DFT results

OH-terminated α-Al₂O₃(0001) with a bridging-OH coverage of 15.3 per nm², reaction O-H* + O-Si(OEt)3* → (O)2Si(OEt)2* + EtOH (later ligand exchange; following O-H* + Si(OEt)4 → O-Si(OEt)3* + EtOH; the grafted Si is bonded to one O of the surface), 1.37 nm² cell by transition-state theory on RPBE//r²SCAN+rVV10 (remark: r2SCAN+rVV10 missed its lab check on barriers) => log10(k/s⁻¹) at 100 °C -5.5, log10(k/s⁻¹) at 200 °C -1.8, log10(k/s⁻¹) at 300 °C 0.6, log10(k/s⁻¹) at 400 °C 2.4
hydroxylated α-cristobalite SiO₂(101) surface with a single-silanol density of 4.9 OH/nm², etch step (*O)2(*S)SiF + HF(g) + H2O(g) → (*O)(*S)SiF2 + *OH + H2O(g) (HF breaking the Si-O back bond, with H2O as the proton's relay; S in place of one of the site's O neighbours), 1.63 nm² cell by transition-state theory on ωB97M-V//r²SCAN+rVV10 with a CCSD(T) cluster correction (remark: r2SCAN+rVV10 missed its lab check on barriers; the products lie above the transition state) => log10 of the kinetic constant in s⁻¹ for the adsorbed molecule passing over the barrier at 25 °C -10.2, log10 of the kinetic constant in s⁻¹ for the adsorbed molecule passing over the barrier at 250 °C -0.9, log10 of the kinetic constant in s⁻¹ for the adsorbed molecule passing over the barrier at 600 °C 4.0